Formula, Symmetry, System, Method, Remark, Energy of substitution [eV]
ScNbPd6, P4/mmm, "Pt substituting for Pd (next to 4 Nb and 8 Pd), 1 in 24", N12, -, -0.42
2H-copper aluminum oxide, -, "Li atom occupying a Cu lattice site, 1/8 substitution", r2SCAN, -, -1.82
tetradymite-type Bi2SeTe2, -, "O atom occupying a Se lattice site, 1/7 substitution", HSE06+D3(BJ), -, 0.10
MgPbSn2Te4, "P2/m, no. 10", "Sb atom occupying a Pb lattice site, 1/4 substitution", r2SCAN+rVV10, doubtful: it includes the strain energy of another functional's geometry, 1.23